DFT results

DFT (LDA) gives a sheet of WMoVS6 [Cm] (2 layers) a N(E) within ~0.2 eV of EF of 0.403 states/eV per atom. DFT (LDA) predicts that GeSb2Se2Te2 [#166] (remark: doubtful) has a N(E) within ~0.2 eV of EF of 0.104 states/eV per atom. DFT (LDA) gives rock-salt VC [#225] a N(E) within ~0.2 eV of EF of 0.571 states/eV per atom and a mean carrier speed at the Fermi energy of 4.614 10⁵ m/s. DFT (PBE) gives a (0001) slab of Mg-Cd compound MgCd3 (approximately 10 Å thick, with Li on the outermost Mg sites) (remark: doubtful) a N(E) within ~0.2 eV of EF of 0.342 states/eV per atom. DFT (LDA) predicts that the (111) surface of NaTl-type LiZn [Fd-3m] (3.5 Å film) (remark: doubtful) has a N(E) within ~0.2 eV of EF of 0.584 states/eV per atom. DFT (PBE) gives a 2D form of InAsS4 [#10] (1 monolayer) a N(E) within ~0.2 eV of EF of 0.347 states/eV per atom. DFT (LDA) predicts that the (100) surface of WGeSi [I4mm] (4.9 Å film) has a N(E) within ~0.2 eV of EF of 0.489 states/eV per atom. DFT (PBEsol) predicts that the (110) facet of CsCl-type RuSi (8.2 Å thick) has a N(E) within ~0.2 eV of EF of 0.494 states/eV per atom. DFT (LDA) predicts that LaSbTe [#129] (remark: doubtful) has a N(E) within ~0.2 eV of EF of 0.229 states/eV per atom. vdW-DF-cx gives YCBr [#12] a N(E) within ~0.2 eV of EF of 0.269 states/eV per atom. DFT (PBE) gives the (0001) facet of Mn-Sn compound Mn3Sn [#194] (8.6 Å thick) a N(E) within ~0.2 eV of EF of 1.038 states/eV per atom, a spin polarization P close to the Fermi level of -9.48 % and a largest on-site spin moment of 2.806 μB. DFT (PBE) gives the platinum palladium silicide PtPdSi2 [#31] a N(E) within ~0.2 eV of EF of 0.228 states/eV per atom. DFT (PBEsol) predicts that the (10-10) facet of hexagonal PtSn (3.6 Å thick) has a N(E) within ~0.2 eV of EF of 0.514 states/eV per atom. DFT (PBE) gives the (0001) facet of α-Co [#194] (9.9 Å thick) a N(E) within ~0.2 eV of EF of 0.937 states/eV per atom, a spin polarization P close to the Fermi level of -67.10 % and a largest on-site spin moment of 1.763 μB. AM05 gives the (110) surface of RuNiSi2 [P4/mmm] (8.2 Å film) a N(E) within ~0.2 eV of EF of 0.565 states/eV per atom. PBE+U gives the (001) facet of NaCl-type HoBi (6.3 Å thick) (remark: doubtful: the cell isn't fully relaxed) a N(E) within ~0.2 eV of EF of 0.804 states/eV per atom, a spin polarization P close to the Fermi level of -69.47 % and a largest on-site spin moment of 3.851 μB. DFT (PBEsol) predicts that the titanium niobium carbide TiNbC2 [#123] has a N(E) within ~0.2 eV of EF of 0.319 states/eV per atom and a mean carrier speed at the Fermi energy of 6.411 10⁵ m/s. DFT (PBE) gives LiNiAl2 [Fm-3m] a N(E) within ~0.2 eV of EF of 0.252 states/eV per atom and a mean carrier speed at the Fermi energy of 9.251 10⁵ m/s. optB86b-vdW predicts that the (11-20) surface of θ-TaN [P-6m2] (7.3 Å film) has a N(E) within ~0.2 eV of EF of 0.531 states/eV per atom. DFT (PBE) predicts that the (11-20) facet of Co-Ni-Cu compound Co2Ni3Cu2 [#160] (3.7 Å thick) has a N(E) within ~0.2 eV of EF of 1.307 states/eV per atom, a spin polarization P close to the Fermi level of -74.90 % and a largest on-site spin moment of 1.964 μB. DFT (PBE) predicts that the (101) facet of Sc-Mo-Ga compound ScMo2Ga4 [#139] (12.3 Å thick) has a N(E) within ~0.2 eV of EF of 0.417 states/eV per atom. LDA (VWN) gives the (110) surface of MgAg2Cd [Fm-3m] (9.3 Å film) (remark: doubtful) a N(E) within ~0.2 eV of EF of 0.370 states/eV per atom. SCAN predicts that a (001) film of WSi2 (about 12 Å thick, with Ge for the outermost Si) has a N(E) within ~0.2 eV of EF of 0.507 states/eV per atom. DFT (LDA) predicts that the (111) facet of fluorite-type CoSi2 (18.6 Å thick) has a N(E) within ~0.2 eV of EF of 0.485 states/eV per atom.